With r²SCAN with HSE06 band edges, we obtain for a Cl atom occupying an O lattice site in titanium niobium oxide TiNb3O6 [R-3] (site 18f at 0.08 0.24 0.17) an Ec − ε(+/0) of 0.07 eV.
With r²SCAN with HSE06 band edges, we obtain for Nb on the Lu site in tetragonal scheelite LuNbO4 (remark: further charges may be stable) an Ec − ε(+/0) of 1.16 eV.
Calculations on a Ta atom occupying a Hf lattice site in orthorhombic-I HfO2 with r²SCAN with HSE06 band edges yield an Ec − ε(0/-) of 0.83 eV.
With r²SCAN with HSE06 band edges, we obtain for C on O's site in ZnGaON [Pca21] an Ec − ε(-/2-) of 0.10 eV.
With r²SCAN with HSE06 band edges, we obtain for a Te atom occupying a Sb lattice site in Ca3SbBO3 [P63/mmc] an Ec − ε(+/0) of 0.24 eV.
With DD-RSH-CAM, we obtain for an O-site vacancy in LN-type ZnTiO3 (remark: further charges may be stable) an Ec − ε(0/-) of 1.06 eV.
Calculations on a F atom occupying an O lattice site in barium zinc niobium oxide Ba3ZnNb2O9 [P-3m1] (site 6i at 0.17 0.83 0.68) with r²SCAN with HSE06 band edges (remark: further charges may be stable) yield an Ec − ε(+/0) of 0.36 eV.
Calculations on a Fe atom occupying a Zn lattice site in Sr2Zn2O2SeS [P3m1] (site 1c at 2/3 1/3 0.26) with r²SCAN with HSE06 band edges yield an Ec − ε(0/-) of 0.06 eV.
With r²SCAN with HSE06 band edges, we obtain for O vacancy in CuNb3O8 [P21/c] (site 4e at 0.15 0.07 0.45) (remark: further charges may be stable) an Ec − ε(0/2-) of 0.32 eV.
Calculations on Ti on the Ca site in layered perovskite Ca3Ti2O7 (site 8b at 0.19 0.24 0.08) with DD-RSH-CAM (remark: further charges may be stable) yield an Ec − ε(2+/+) of 0.87 eV.
With r²SCAN with HSE06 band edges, we obtain for an O-site vacancy in barium tin niobium oxide Ba6SnNb4O18 [R-3m] (site 18h at 0.16 0.84 0.53) (remark: further charges may be stable) an Ec − ε(2+/+) of 1.05 eV and an Ec − ε(+/0) of 0.58 eV.
Calculations on Ba on the Ag site in BaAgP3O9 [P212121] with r²SCAN with HSE06 band edges yield an Ec − ε(+/-) of 1.71 eV.
Calculations on a Nb atom occupying a Hf lattice site in alpha-HfW2O8 with r²SCAN with HSE06 band edges (remark: further charges may be stable) yield an Ec − ε(+/0) of 1.56 eV, an Ec − ε(0/-) of 0.82 eV and an Ec − ε(-/2-) of 0.18 eV.
Calculations on a Ni atom occupying a Nb lattice site in Nb2O2(SO4)3 [Pna21] (site 4a at 0.12 0.62 0.05) with r²SCAN with HSE06 band edges yield an Ec − ε(-/2-) of 1.16 eV.
Calculations on a Ni atom occupying an As lattice site in SrAs2O6 [P-31m] with r²SCAN with HSE06 band edges yield an Ec − ε(2-/3-) of 0.38 eV.
Calculations on interstitial Se in MgZnSe2 [Pna21] with r²SCAN+rVV10 with HSE06 band edges (remark: further charges may be stable) yield an Ec − ε(0/2-) of 0.60 eV.
With r²SCAN with HSE06 band edges, we obtain for F on Te's site in Sr2TeF2 [I4/mmm] an Ec − ε(0/-) of 0.15 eV.
Calculations on an O-site vacancy in fergusonite HoTaO4 [C2/c] (site 8f at 0.24 0.47 0.21) with DD-RSH-CAM (remark: 4f levels left out) yield an Ec − ε(-/2-) of 0.63 eV.
Calculations on a native vanadium interstitial in tetragonal scheelite BiVO4 with r²SCAN with HSE06 band edges (remark: further charges may be stable) yield an Ec − ε(+/0) of 0.59 eV.
With r²SCAN with HSE06 band edges, we obtain for interstitial O in wolframite-type InVO4 [P2/c] an Ec − ε(0/2-) of 0.64 eV.
With r²SCAN with HSE06 band edges, we obtain for an O-site vacancy in ordered Mg0.25Cd0.75O [P-43m] (remark: further charges may be stable) an Ec − ε(2+/0) of 0.46 eV.
Calculations on a Mg atom occupying a Cu lattice site in rubidium copper titanium sulfide Rb2Cu2TiS4 [P42/mcm] with DD-RSH-CAM (remark: further charges may be stable) yield an Ec − ε(0/-) of 1.09 eV.
Calculations on Sc on the Al site in barium scandium aluminum oxide Ba6Sc2Al4O15 [P2/c] (site 4g at 0.25 0.25 0.05) with r²SCAN with HSE06 band edges (remark: further charges may be stable) yield an Ec − ε(-/2-) of 0.14 eV.
Calculations on Cl on O's site in Ba8In8O19 [Cm] (site 4b at 0.28 0.39 0.22) with r²SCAN with HSE06 band edges (remark: further charges may be stable) yield an Ec − ε(+/-) of 0.26 eV.
Calculations on a Cr atom occupying an Al lattice site in sapphire (Al2O3) with DD-RSH-CAM (remark: further charges may be stable; this method failed its lab check on such levels) yield an Ec − ε(-/2-) of 0.60 eV.
Calculations on a H interstitial defect in Ti3O3N2 [Cm] with DD-RSH-CAM yield an Ec − ε(+/0) of 0.47 eV.
With HSE06, we obtain for a native Cd interstitial in TlCd(NO2)3 [R3] (remark: further charges may be stable) an Ec − ε(+/0) of 1.13 eV.
Calculations on F on O's site in Ba2LaNbO6 [C2/m] (site 4i at 0.27 0 0.2) with r²SCAN with HSE06 band edges (remark: further charges may be stable) yield an Ec − ε(+/0) of 0.24 eV.
Calculations on a Ni atom occupying a Bi lattice site in sillenite Bi12SiO20 with r²SCAN with HSE06 band edges yield an Ec − ε(2-/3-) of 0.34 eV.
Calculations on interstitial H in ZnAu2F8 [P21/c] with r²SCAN with HSE06 band edges yield an Ec − ε(0/-) of 0.40 eV.
With DD-RSH-CAM, we obtain for a Cl atom occupying an O lattice site in barium titanium oxide BaTiO3 [C2221] (site 4b at 0 0.52 0.25) (remark: further charges may be stable) an Ec − ε(+/0) of 0.52 eV.
Calculations on a B-site vacancy in calcium magnesium boride CaMgB14 [Imma] (site 8h at 0 0.14 0.38) with r²SCAN with HSE06 band edges yield an Ec − ε(-/2-) of 0.06 eV.